Calculated properties

Calculations on Bi$_{\mathrm{Y}}$ in cubic yttrium(III) oxide (charge +1, spin 1/2, on the Y site with 6 O at a mean 2.28 Å, about S6 symmetry, nucleus: Y with 6 O at 2.24 to 2.33 Å, 4.03 Å from the atom with the most spin, mean of 6 alike) with HSE06 hybrid DFT (remark: this charge is never the stable one; the isotropic part lacks core polarization) yield an isotropic hyperfine constant a of yttrium-89 of -1.15 MHz and a ⁸⁹Y dipolar hyperfine coupling constant T (A∥ = A$_{iso}$ + 2T) of -0.33 MHz.